{"compound": "hydroxylated wurtzite ZnO(10-10), with 3.0 terminal OH, 3.0 bridging OH and 3.0 H2O per nm²", "method": "r2SCAN ΔSCF on r2SCAN+rVV10 geometries", "core-level O 1s binding energy (interior line, about 6 Å deep, from the vacuum level, calibrated to one measured line) [eV]": 534.95}
{"compound": "La2O3(0001) (hexagonal, hydroxylated, 10.0 OH/nm²)", "system": "surface O atom (bonded to H and 2 La, and to Zr of the adsorbate; donating an H bond to O; 0.1 Å above the adsorbate-free surface's top heavy atom) beside the adsorbed product of the step O-H* + ZrCp(NMe2)3 → O-Zr(C5H5)(NMe2)2* + HNMe2, surface coverage 0.83 nm⁻²", "method": "HSE06 ΔSCF on r2SCAN+rVV10 geometries", "remark": "its lab check passed, but had no case like this; one of several forms of this termination; the surface is metastable, as it has a lower form; the product may have lower forms; a little less sure, as it converged slowly", "core-level O 1s binding energy (from the vacuum level of the adsorbate-free surface, calibrated to one measured line) [eV]": 534.57}
{"compound": "α-cristobalite-type SiO2(101) with 4.9 CH3/nm² attached to surface silicon atoms", "system": "O atom (in O3; bonded to 2 O) of reacted O3 (turned into CH3O3 (with CH3 from the slab, on Si)), surface coverage 0.61 nm⁻²", "method": "PBEsol ΔSCF on r2SCAN+rVV10 geometries", "remark": "its lab check passed, but had no case like this; other products may be lower; less sure, as electrons probably drifted into a level that the hole pulls down", "core-level O 1s binding energy (from the vacuum level of the adsorbate-free surface, calibrated to one measured line) [eV]": 539.99, "core-level O 1s binding-energy shift (relative to the substrate's own line) [eV]": 3.19}
{"compound": "OH-terminated bixbyite Y2O3(111) with a bridging OH density of 3.1 nm⁻²", "system": "surface O atom (bonded to H and 3 Y; 0.1 Å below the surface's top heavy atom; one of 3 alike)", "method": "r2SCAN ΔSCF on r2SCAN+rVV10 geometries", "remark": "its lab check passed, but had no case like this", "core-level O 1s binding energy (from the vacuum level, calibrated to one measured line) [eV]": 535.96, "core-level O 1s binding-energy shift (relative to the substrate's own line) [eV]": 3.07, "initial-state part of the O 1s shift (relative to the substrate's own line) [eV]": 1.69, "final-state (screening) part of the O 1s shift (relative to the substrate's own line) [eV]": 1.38}
{"compound": "p(2×1)-O/Mo(110) (0.5 ML, threefold hollow)", "system": "O atom (bonded to C, and to 2 Mo of the surface) of intact adsorbed acetone, surface coverage 0.89 nm⁻²", "method": "r2SCAN ΔSCF on r2SCAN+rVV10 geometries", "core-level O 1s binding energy (from the Fermi level, calibrated to one measured line) [eV]": 532.66}
{"compound": "non-crystalline Al2O3 carrying 7.2 OH per nm² of surface", "system": "O atom (in C2H4O; bonded to C, and to 2 Al of the surface) of reacted MeCHO (bonded to the surface, from which H2O came loose), surface coverage 0.90 nm⁻²", "method": "PBEsol ΔSCF on r2SCAN+rVV10 geometries", "remark": "one small patch, and a learned potential made the glass; the surface is metastable, as it has a lower form; other products may be lower", "core-level O 1s binding energy (from the vacuum level of the adsorbate-free surface, calibrated to one measured line) [eV]": 537.02, "core-level O 1s binding-energy shift (relative to the substrate's own line) [eV]": 0.98}
{"compound": "InGaZnO4 (amorphous, bare surface)", "system": "O atom (in C6H15O3Si; bonded to C and Si; one of 2 alike) of reacted Si(OEt)4 (split into C6H15O3Si (on O and Zn) and C2H5O (on Zn)), surface coverage 0.86 nm⁻²", "method": "HSE06 ΔSCF on r2SCAN+rVV10 geometries", "remark": "its lab check passed, but had no case like this; one small patch, and a learned potential made the glass; other products may be lower", "core-level O 1s binding energy (from the vacuum level of the adsorbate-free surface, calibrated to one measured line) [eV]": 538.35, "core-level O 1s binding-energy shift (relative to the substrate's own line) [eV]": 2.31}
{"compound": "bare monoclinic-phase ZrO2 (-111) substrate", "system": "surface O atom (bonded to 3 Zr, and to Hf of the adsorbate; 0.3 Å below the adsorbate-free surface's top heavy atom) beside intact adsorbed HfCp(NMe2)3, surface coverage 0.75 nm⁻²", "method": "r2SCAN ΔSCF on r2SCAN+rVV10 geometries", "remark": "its lab check passed, but had no case like this", "core-level O 1s binding energy (from the vacuum level of the adsorbate-free surface, calibrated to one measured line) [eV]": 534.94, "core-level O 1s binding-energy shift (relative to the substrate's own line) [eV]": -0.20, "initial-state part of the O 1s shift (relative to the substrate's own line) [eV]": -0.11, "final-state (screening) part of the O 1s shift (relative to the substrate's own line) [eV]": -0.09}
{"compound": "bare monoclinic-phase HfO2 (-111) substrate", "system": "O atom (bonded to C, and to Hf of the surface) of intact adsorbed HCOOH, surface coverage 0.76 nm⁻²", "method": "r2SCAN ΔSCF on r2SCAN+rVV10 geometries", "remark": "its lab check passed, but had no case like this; at best metastable, as a reacted form is lower", "core-level O 1s binding energy (from the vacuum level of the adsorbate-free surface, calibrated to one measured line) [eV]": 536.36, "core-level O 1s binding-energy shift (relative to the substrate's own line) [eV]": 0.88, "initial-state part of the O 1s shift (relative to the substrate's own line) [eV]": -0.18, "final-state (screening) part of the O 1s shift (relative to the substrate's own line) [eV]": 1.06}
{"compound": "TiN(001)/monoclinic HfO2(010)/TiN(001) capacitor with excess oxygen (7.5 atoms/nm²)", "system": "O atom (bonded to 1 Si at 1.73 Å and 3 Hf at 2.26 to 2.27 Å; bonded to the added Si; 4.4 Å into the monoclinic HfO2(010) from the electrode's outer plane) at Si on Hf's site (3.4 Å into the monoclinic HfO2(010) from the electrode's outer plane) in a stack", "method": "r2SCAN ΔSCF", "remark": "atoms' shifts narrowly missed their lab check; one small model of the interface; the oxide's binding energies are probably too high", "core-level O 1s binding energy (from the Fermi level, calibrated to one measured line) [eV]": 531.74}
{"compound": "adsorbate-free W(110)", "system": "O atom (in Cl3MoO; bonded to Mo, and to W of the surface) of the adsorbed product of the step MoOCl4 → MoOCl3* + Cl*, surface coverage 0.88 nm⁻²", "method": "PBEsol ΔSCF on r2SCAN+rVV10 geometries", "remark": "its lab check passed, but had no case like this; not fully relaxed in its magnetic state; the product may have lower forms", "core-level O 1s binding energy (from the Fermi level, calibrated to one measured line) [eV]": 530.18}
{"compound": "clean anatase TiO2(101) surface", "system": "surface O atom (bonded to H and 2 Ti; level with the adsorbate-free surface's top heavy atom) beside reacted hexafluoroacetylacetone (enol) (split into C5HF6O2 (on Ti) and H (on O)), surface coverage 0.86 nm⁻²", "method": "HSE06 ΔSCF on r2SCAN+rVV10 geometries", "remark": "its lab check passed, but had no case like this; other products may be lower", "core-level O 1s binding energy (from the vacuum level of the adsorbate-free surface, calibrated to one measured line) [eV]": 537.43, "core-level O 1s binding-energy shift (relative to the substrate's own line) [eV]": 1.79}
{"compound": "bare, unpassivated (110) NiAl", "system": "O atom (in Cl3MoO; bonded to Mo, and to Al of the surface) of reacted MoOCl4 (split into Cl3MoO (on Al and Ni) and Cl (on Al and Ni)), surface coverage 1.08 nm⁻²", "method": "RPBE ΔSCF on r2SCAN+rVV10 geometries", "remark": "its lab check passed, but had no case like this; other products may be lower", "core-level O 1s binding energy (from the Fermi level, calibrated to one measured line) [eV]": 530.14}
{"compound": "amorphous Si2N2O with 1.7 NH2, 3.4 OH and 3.4 NH per nm²", "system": "O atom (in C2H4O; bonded to C, and to Si of the surface) of reacted MeCHO (turned into C2H6NO (with NH2 from the slab, on Si)), surface coverage 0.85 nm⁻²", "method": "PBEsol ΔSCF on r2SCAN+rVV10 geometries", "remark": "its lab check passed, but had no case like this; one small patch, and a learned potential made the glass; the surface is metastable, as it has a lower form; other products may be lower", "core-level O 1s binding energy (from the vacuum level of the adsorbate-free surface, calibrated to one measured line) [eV]": 537.24, "core-level O 1s binding-energy shift (relative to the substrate's own line) [eV]": 0.89}
{"compound": "a-Al2O3 on a-Si3N4", "system": "mean line of the regular O atoms inside the amorphous Al2O3 in a stack", "method": "PBEsol ΔSCF on HSE06 geometries", "remark": "one small model of the interface", "core-level O 1s binding energy (from the valence band maximum of amorphous Si3N4, calibrated to one measured line) [eV]": 531.74}
{"compound": "OH-covered β-Ga2O3(010) (terminal hydroxyl density 5.8 nm⁻², bridging hydroxyl density 5.8 nm⁻²)", "system": "O atom (in ClMoO2; bonded to Mo) of the adsorbed product of the step O-H* + MoO2Cl2 → O-MoO2Cl* + HCl, surface coverage 0.73 nm⁻²", "method": "HSE06 ΔSCF on r2SCAN+rVV10 geometries", "remark": "its lab check passed, but had no case like this; the product may have lower forms", "core-level O 1s binding energy (from the vacuum level of the adsorbate-free surface, calibrated to one measured line) [eV]": 536.30, "core-level O 1s binding-energy shift (relative to the substrate's own line) [eV]": 0.55}
{"compound": "Mo(110)/amorphous Al2O3/Mo(110) with an excess of 6.2 O atoms nm⁻²", "system": "O atom (bonded to 3 Al at 1.77 to 2.07 Å; 1.7 Å from the defect's centre; 3.1 Å into the amorphous Al2O3 from the electrode's outer plane) at an O vacancy (3.9 Å into the amorphous Al2O3 from the electrode's outer plane) in a stack", "method": "r2SCAN ΔSCF", "remark": "atoms' shifts narrowly missed their lab check; one small model of the interface; the stack has a lower, rebuilt form; includes a wider rearrangement of the stack; the oxide's binding energies are probably too high", "core-level O 1s binding energy (from the Fermi level, calibrated to one measured line) [eV]": 531.86}
{"compound": "amorphous HfO2 MIM capacitor with W(110) electrodes", "system": "O atom (bonded to 2 Hf at 1.98 to 2.00 Å and 1 W at 2.12 Å; 2.2 Å into the amorphous HfO2 from the electrode's outer plane) in a stack", "method": "LAK ΔSCF on r2SCAN geometries", "remark": "atoms' shifts narrowly missed their lab check; one small model of the interface; the stack has a lower, rebuilt form; the oxide's binding energies are probably too high", "core-level O 1s binding energy (from the Fermi level, calibrated to one measured line) [eV]": 530.82}
{"compound": "gaseous 2-dimethylaminoethanol (Hdmae)", "system": "O atom (bonded to H and C), free molecule", "method": "r2SCAN ΔSCF on r2SCAN+rVV10 geometries", "core-level O 1s binding energy (from the vacuum level, calibrated to one measured line) [eV]": 538.11, "core-level O 1s binding-energy shift (relative to O bonded to 2 H in gaseous H2O) [eV]": -1.79, "initial-state part of the O 1s shift (relative to O bonded to 2 H in gaseous H2O) [eV]": -0.53, "final-state (screening) part of the O 1s shift (relative to O bonded to 2 H in gaseous H2O) [eV]": -1.26}
{"compound": "bare Ir(111)", "system": "O atom (bonded to C, and to Ir of the surface) of intact adsorbed acetic acid, coverage 0.98 per nm²", "method": "r2SCAN ΔSCF on r2SCAN+rVV10 geometries", "core-level O 1s binding energy (from the Fermi level, calibrated to one measured line) [eV]": 532.14}
{"compound": "TiN(111), with a full layer of NH in the places of the next N", "system": "O atom (in ClMoO2; bonded to Mo; accepting 2 H bonds from N; one of 2 alike) of the adsorbed product of the step N-H* + MoO2Cl2 → N-MoO2Cl* + HCl, coverage 1.08 per nm²", "method": "PBEsol ΔSCF on r2SCAN+rVV10 geometries", "remark": "its lab check passed, but had no case like this; an idealized termination; the product may have lower forms", "core-level O 1s binding energy (from the Fermi level, calibrated to one measured line) [eV]": 530.35}
{"compound": "adsorbate-free Ru(0001)", "system": "O atom (bonded to C, and to 2 Ru of the surface) of intact adsorbed MeCHO, surface coverage 0.99 nm⁻²", "method": "PBEsol ΔSCF on r2SCAN+rVV10 geometries", "remark": "at best metastable, as a reacted form is lower", "core-level O 1s binding energy (from the Fermi level, calibrated to one measured line) [eV]": 531.15}
{"compound": "bare, unpassivated (100) MgO", "system": "surface O atom (bonded to 4 Mg, and to Si of the adsorbate; 0.5 Å above the adsorbate-free surface's top heavy atom) beside intact adsorbed SiCl4, surface coverage 0.71 nm⁻²", "method": "r2SCAN ΔSCF on r2SCAN+rVV10 geometries", "remark": "its lab check passed, but had no case like this; a bond of the surface opens", "core-level O 1s binding energy (from the vacuum level of the adsorbate-free surface, calibrated to one measured line) [eV]": 536.07, "core-level O 1s binding-energy shift (relative to the substrate's own line) [eV]": 2.20, "initial-state part of the O 1s shift (relative to the substrate's own line) [eV]": 2.21, "final-state (screening) part of the O 1s shift (relative to the substrate's own line) [eV]": -0.01}
{"compound": "(OH + H)/Si(100)-(2×1) (one pair per dimer, all OH on one side of the row)", "system": "O atom (in CO; bonded to C) of reacted CO (inserted into a surface Si-Si bond), surface coverage 0.85 nm⁻²", "method": "HSE06 ΔSCF on r2SCAN+rVV10 geometries", "remark": "other products may be lower; less sure, as electrons probably drifted into a level that the hole pulls down", "core-level O 1s binding energy (from the vacuum level of the adsorbate-free surface, calibrated to one measured line) [eV]": 535.41}